Computed values

With DFT (r2SCAN), we obtain for As1 Cu1 Si1 Zr1 (No. 129) an atomic volume of 16.2 Å^3/atom.

With r²SCAN+rVV10 with HSE06 band edges, we obtain for the Pb (111)–BaWO₄ (001) interface an n-type SBH of 1.94 eV.

With r²SCAN+rVV10, we obtain for V (100) with a CoSi (100) overlayer a work of separation W_sep of 4.89 J/m^2, a shortest nearest-neighbor distance across the interface of 2.34 Å and a contact potential difference of 0.806 eV.

With r²SCAN+rVV10, we obtain for SiSe₂ (110) with a ThOSe (001) overlayer a work of separation W_sep of 0.358 J/m^2, a shortest nearest-neighbor distance across the interface of 3.43 Å and an interfacial dipole shift of 1.06 eV.